DFT results

## tetragonal Ge1 Sb1 Zr1 (P4/nmm)
r²SCAN results
states at Fermi level with spin-orbit coupling: 0.32 per eV per atom